Computed values

* C$_8$H$_{12}$S$_4$ (P$\bar{1}$): r2SCAN+rVV10 (remark: doubtful) hole conductivity effective mass (directional harmonic mean) 2.168 m0
* rhombohedral bismuth ferrite (R3c), strained +6.75% in shear between [1$\bar{1}$00] and [0001]: r²SCAN (remark: doubtful) hole conductivity effective mass (directional harmonic mean) 2.190 m0
* B2 strontium selenide: GLLB-SC hole conductivity effective mass (directional harmonic mean) 0.430 m0
* Cu$_2$CdSiS$_3$Te (Cm): MVS hole conductivity effective mass (directional harmonic mean) 0.912 m0
* cesium uranyl chloride (C2/m), (001) plane strained biaxially by +2.25%: GGA-PBEsol (remark: doubtful) hole conductivity effective mass (directional harmonic mean) 7.243 m0
* ScGeNO$_2$ (Imma): r²SCAN hole conductivity effective mass (directional harmonic mean) 0.722 m0, median optical transition energy E$_{med}$ 6.697 eV
* Al$_2$SeSCl$_2$ (Pm): r2SCAN+D4 (remark: doubtful) hole conductivity effective mass (directional harmonic mean) 0.907 m0
* ScAg2InS4 (P2/m): r²SCAN (remark: doubtful) hole conductivity effective mass (directional harmonic mean) 0.579 m0
* C$_{11}$H$_{12}$FIN$_4$O$_3$ (P1), pressurized to 0.5 GPa: r2SCAN+rVV10 hole conductivity effective mass (directional harmonic mean) 2.195 m0
* 2H-molybdenum ditelluride, (11$\bar{2}$0) plane strained biaxially by -0.75%: r2SCAN+rVV10 hole conductivity effective mass (directional harmonic mean) 1.345 m0, strain-induced change in total energy 0.834 meV/atom, mean in-plane stress (negative in compression) -0.702 GPa
* Mg$_2$GaAl$_3$O$_8$ (R3m), (10$\bar{1}$0) plane strained biaxially by +2.4%: r²SCAN hole conductivity effective mass (directional harmonic mean) 1.564 m0, strain-induced change in total energy 12.77 meV/atom, mean in-plane stress (negative in compression) 8.857 GPa
* LaGaN$_2$ (P3$_1$21), -2.4% strain applied along the [0001] axis: GGA-PBEsol hole conductivity effective mass (directional harmonic mean) 1.397 m0, strain-induced change in total energy 4.647 meV/atom, stress along the uniaxial loading direction (positive for tension) -4.133 GPa
* C$_{10}$H$_{10}$Br$_4$N$_2$Pt (C2/m): rVV10 (remark: doubtful) hole conductivity effective mass (directional harmonic mean) 2.684 m0
* ZrPt$_2$Se$_5$Te (Cm): BEEF-vdW hole conductivity effective mass (directional harmonic mean) 0.744 m0
* SiO2 (P6322), -2% uniaxial strain along [1-100]: GGA-PBEsol hole conductivity effective mass (directional harmonic mean) 1.676 m0, strain-induced change in total energy 1.749 meV/atom, stress along the uniaxial loading direction (positive for tension) -1.377 GPa
* Ba$_3$Sb$_2$P (P$\bar{6}$2m): TM hole conductivity effective mass (directional harmonic mean) 0.601 m0
* CsSiN (P4/nmm): r2SCAN+SOC (remark: doubtful) hole conductivity effective mass (directional harmonic mean) 2.250 m0
* Cu$_2$HgSiSeS$_2$Te (Cm), +1% strain applied along the [001] axis: GGA-PBEsol (remark: doubtful) hole conductivity effective mass (directional harmonic mean) 0.662 m0
* Na$_2$Sb$_2$SeS$_3$ (C2/m): MS-B86bl hole conductivity effective mass (directional harmonic mean) 1.047 m0
* LiCa$_2$AgCl$_6$ (R3), pressurized to 1 GPa: LAK (remark: doubtful) hole conductivity effective mass (directional harmonic mean) 4.037 m0
* tetragonal CHN, pressurized to 4 GPa: rev-vdW-DF2 (remark: doubtful) hole conductivity effective mass (directional harmonic mean) 1.915 m0
* La2SiO5 (C2/c), +1.5% biaxial strain in the (001) plane: AM05 hole conductivity effective mass (directional harmonic mean) 2.563 m0
* AgInSnTe$_4$ (I$\bar{4}$): r2SCAN+rVV10 hole conductivity effective mass (directional harmonic mean) 0.224 m0
* NaCu$_2$VS$_4$ (P$\bar{4}$2m): GLLB-SC (remark: doubtful) hole conductivity effective mass (directional harmonic mean) 0.809 m0
* MgAl$_2$HfO$_6$ (R3): GGA-PBEsol (remark: doubtful) hole conductivity effective mass (directional harmonic mean) 1.095 m0
* In$_2$CS (I$\bar{4}$2d), +4.5% strain applied along the [110] axis: GLLB-SC hole conductivity effective mass (directional harmonic mean) 0.216 m0
* Rb$_2$LiAuH$_6$ (I4/mmm), +1% strain applied along the [100] axis: r²SCAN (remark: doubtful) hole conductivity effective mass (directional harmonic mean) 0.881 m0
* CS2 (Cmce), at 1 GPa: MS1 hole conductivity effective mass (directional harmonic mean) 1.232 m0
* CdHfSi2O7 (C2): v2-sregTM hole conductivity effective mass (directional harmonic mean) 2.212 m0, median optical transition energy E$_{med}$ 10.58 eV
* C10H4F2O2Se (Pnma): r2SCAN+rVV10 hole conductivity effective mass (directional harmonic mean) 6.455 m0
* Ag$_2$ZnSiSe$_2$Te$_2$ (C2): GGA-PBEsol (remark: doubtful: the gap is so narrow that the bands may be inverted) hole conductivity effective mass (directional harmonic mean) 0.354 m0
* C$_4$H$_{12}$F$_4$O$_2$S$_2$Pb$_2$ (P$\bar{1}$), pressurized to 4.5 GPa: r2SCAN+rVV10 hole conductivity effective mass (directional harmonic mean) 3.138 m0